DFT results

[LDA] ordered MgZnSi0.5Ge0.5O4 (space group No. 44) (remark: doubtful: it includes the strain energy of another functional's geometry): energy of mixing from MgZnSiO4 and MgZnGeO4 in the Imma structure = 2.791 meV/atom